Computed values

Calculations on NaAgF2 (space group No. 11) (ε_[100] = +2%, uniaxial) with PBEsol (remark: without LO-TO splitting) yield a top zone-centre optical mode of 300 1/cm.
With optB88-vdW, we obtain for Li2HF (space group No. 12) (remark: doubtful: it includes the strain energy of another functional's geometry) an excess enthalpy over a mechanical mixture of Fm-3m LiF and Fm-3m LiH of 19.18 meV/atom.